Computed values

learned potential, on a structure that it relaxed and DFT didn't gives the (10$\bar{1}$4) face of YCuOSe (R$\bar{3}$m) a CO adsorption energy from a machine learning potential (structure relaxed with that potential, not DFT) of -0.42 eV.